We ran r²SCAN+rVV10 on the band of the Si-O stretch of O bonded to Hf and Si (mixed with the O-C stretch of CH3 bonded to O; one mode per cell) at the reacting site after the step O-H* + Hf(OMe)4 → O-Hf(OMe)3* + MeOH on α-cristobalite SiO2(101) with a single-silanol density of 4.9 nm⁻² (cell covering 1.6 square nanometres) (remark: not checked against measurements; the product may have lower forms) and found that its integrated IR absorption intensity per cell, polarised along the surface normal is 540 km/mol.